trigonal ordered GeTe1.75Se0.25 (P3m1) by DFT-LDA (remark: doubtful: the cell and its end members may not have kept one structure) → formation energy referenced to the P-3m1 phases of GeTe2 and GeSe2 4.490 meV atom⁻¹
trigonal ordered GeTe0.25Se1.75 (P3m1) by MACE-MPA-0 (machine-learned potential) (remark: doubtful: the cell and its end members may not have kept one structure) → formation energy referenced to the P-3m1 phases of GeTe2 and GeSe2 5.402 meV atom⁻¹